Simulation summary

- Al0.67Sc0.33N (wurtzite), La content 8.33% of cation sites, (0001) layer biaxially strained by +1%, one Al28Sc16La4N48 quasirandom cell, no configurational averaging: r2SCAN+rVV10 ρ 3.790 g/cm³, effective polar phonon frequency perpendicular to the c axis 533 cm^-1, effective frequency of polar phonons polarised along c 427 cm^-1
- two-atom system of uncharged Ne and P in free space, most stable electronic state found, plus sign indicates excess positive charge on the P side: scalar-relativistic r2SCAN permanent dipole moment (PDM) at R = 2.4 Å -0.63 D, permanent dipole moment (PDM) at R = 2.6 Å -0.39 D, permanent dipole moment (PDM) at R = 2.8 Å -0.24 D, permanent dipole moment (PDM) at R = 3 Å -0.14 D
- bare W(110), reaction HfCl4 → HfCl3* + Cl* at a full inhibitor layer of (dimethylamino)dimethyl(octyl)silane (bound by SiMe2(nOct)(NMe2) → SiC11H26N* + CH3*; 1.3 per nm²), 1.48 nm² cell, gas at 10 Pa: transition-state theory on rev-vdW-DF2//r2SCAN+rVV10 (remark: not checked against measurements; from a constrained structure, not a true saddle; the product can fall back, so it assumes a further step that takes 1 s; the top may be a constrained point on the way into the layer; with estimated vibrations) log₁₀ of the net reaction rate per surface site (s⁻¹) at 150 °C, side reactions ignored -3.2, log₁₀ of the net reaction rate per surface site (s⁻¹) at 250 °C, side reactions ignored -2.8, log₁₀ of the net reaction rate per surface site (s⁻¹) at 350 °C, side reactions ignored -4.1
- amorphous In-Ga-Zn oxide (In:Ga:Zn = 5:1:6), hydroxyl's O at interstitial H (charge -1; with two electrons trapped on metals): r²SCAN (remark: such values missed their lab check; a learned potential made the glass; most sites may ionize in a larger cell; some sites aren't minima in HSE06; most sites include a lasting rearrangement of the glass; most sites are probably less stable than at charge +1) mean magnitude of the ¹⁷O quadrupolar coupling constant C_Q over the 4 sites coordinated by 1 In and 2 Zn 5.07 MHz
- amorphous mixed oxide of indium, gallium and zinc in the atomic proportions 2:1:1, O atom (bonded to 2 In and 1 Ga; 1.58 Å from the defect) at interstitial H (charge +1; as a hydroxyl; nearest metals Ga at 2.3 Å, In at 2.4 Å, Ga at 2.5 Å, Ga at 2.8 Å and In at 3.0 Å): r²SCAN (remark: such values missed their lab check; a learned potential made the glass) oxygen-17 quadrupolar coupling C_Q -3.78 MHz, quadrupolar asymmetry 0.84
- bare (-111)-oriented monoclinic HfO2 surface, recoil ejection of O from the surface, PKA: O with 3 O–Hf bonds to the surface, depth from topmost atom: 0.46 Å, direction: outward normal, cell: 1.31 nm², temperature: 0 K: r²SCAN (remark: not checked against measurements) vertical dissociation energy for removing a neutral oxygen atom at fixed geometry 9.71 eV
- Pca2₁ ZrO2 with 6.25% Al on cation sites, compensated by vacancies on 1.56% of O sites, zero external stress, random alloy modelled by one Zr30Al2O63 SQS: r²SCAN (remark: not checked against measurements) bulk modulus (Voigt–Reuss–Hill average) 192 GPa, Hill average of the shear modulus, μH 83 GPa
- acetylacetone (enol) adsorbed on fluorinated anatase TiO2(101), with 5.2 terminal F and 5.2 bridging F per nm², undissociated, 0.86 molecules/nm²: RPBE-D3//r2SCAN+rVV10 (remark: not checked against measurements; a bond of the surface opens) energy of adsorption, negative when adsorption is favorable -0.45 eV
- bare molybdenum(110), MoOF4 adsorbed on a full inhibitor layer of butanethiol (bound by BuSH → C4H9S* + ½ H2; 5.9 per nm²), less one molecule per cell,, lateral cell area: 1.54 nm²: transition-state theory on r2SCAN+rVV10 (remark: not checked against measurements; it binds more strongly between the inhibitors; the adsorbed precursor is ionized, so this holds only at about one per cell; with estimated vibrations) Arrhenius activation energy of molecular desorption at 400 °C 1.54 eV, log10(A_des / s⁻¹) for molecular desorption at 400 °C 15.9, log10 of the rate coefficient for molecular desorption in s⁻¹ at 250 °C 1.1, log10 of the rate coefficient for molecular desorption in s⁻¹ at 400 °C 4.4, log10 of the rate coefficient for molecular desorption in s⁻¹ at 550 °C 6.5
- gas-phase reaction Hf(CH3O)(MeCp)2(CH3) + C6H5OH → Hf(OC6H5)(CH3O)(MeCp)2 + CH4, second reactant: a molecular model of a phenolic hydroxyl; surface modeled: an oxidised carbon mask, or a resist: r2SCAN-D4//ωB97X-D3(BJ) (remark: not checked against measurements) enthalpy change of the reaction at 298 K -181.8 kJ/mol
- methylated amorphous SiO2 with 2.8 Si-CH3/nm² and 1.4 OH/nm² (model of SiOCH), reaction O-H* + Si3H8 → O-SiH2(SiH3)* + SiH4, 1.45 nm² supercell, gas pressure 10 Pa: transition-state theory on HSE06-D3(BJ)//r2SCAN+rVV10 (remark: r2SCAN+rVV10 missed its lab check on sticking probabilities; one patch of a glass that a learned potential made; the slab may have a lower form; with estimated vibrations) log₁₀ of the net reaction rate per surface site (s⁻¹) at 150 °C, side reactions ignored -14.3, log₁₀ of the net reaction rate per surface site (s⁻¹) at 250 °C, side reactions ignored -11.6, log₁₀ of the net reaction rate per surface site (s⁻¹) at 350 °C, side reactions ignored -9.8, log₁₀ of the net reaction rate per surface site (s⁻¹) at 450 °C, side reactions ignored -8.5
- the gas-phase dissociation CF3OCHF2⁺ → CHF2OCF2⁺ + F, parent molecule: difluoromethyl trifluoromethyl ether: ωB97M-V//ωB97X-D3(BJ) (remark: not checked against measurements; the ion is at best metastable) dissociation energy at 0 K 0.60 eV
- dinickel boride in I4/mcm: r2SCAN+rVV10//rev-vdW-DF2 (remark: not checked against measurements) enthalpy of formation at 298 K (harmonic approximation) -0.307 eV atom⁻¹
- gas-phase reaction MoF5(OH) → MoF5 + OH: a collision-limit estimate on ωB97M(2)//PBE0-D3(BJ) (remark: not checked against measurements) log10(k∞,max/s⁻¹) at 200 °C -12.9, log10(k∞,max/s⁻¹) at 300 °C -7.5, log10(k∞,max/s⁻¹) at 400 °C -3.7
- amorphous oxide of In and Ga in the atomic ratio 1:5, Ga atom (with a share of the trapped electrons; neighbours O at 1.86, 1.88 and 1.91 Å; nearest metal Ga at 2.43 Å; 3.22 Å from the defect) at an O vacancy holding one H (charge -1; as H on metal; the missing O was bonded to 3 Ga; nearest metals Ga at 1.9 Å, Ga at 2.0 Å, Ga at 2.6 Å, Ga at 3.2 Å and Ga at 3.4 Å): r2SCAN ΔSCF (remark: not checked against measurements; a learned potential made the glass; metals trap two of the electrons, and in HSE06 such forms are almost never as stable as charge +1; without the cell's charged background, about 0.2 eV higher per unit of positive charge) ΔEB(Ga 2p) with respect to the pristine-film Ga average -0.81 eV
- m-phase HfO2 (space group P21/c) with 12.5% Ce on the cation sublattice in a clustered, adjacent-site configuration, Hf28Ce4O64 supercell, zero stress: r²SCAN (remark: not checked against measurements) energy relative to the polar o-phase (Pca2_1) -31.9 meV per formula unit